Calculated properties

Calculations on KNaGa3 (I4/mmm) with PET-MAD-S 1.6 (machine-learned potential) (remark: doubtful: the cell and its end members may not have kept one structure) yield an energy of mixing from K2Ga3 and Na2Ga3 in the I4/mmm structure of 4.078 meV/atom.